{"compound": "KO2SSb", "space_group": "P4mm", "method": "LAK", "remark": "doubtful", "mean density of states in a window of roughly ±0.2 eV centred on EF [states/eV per atom]": 0.182}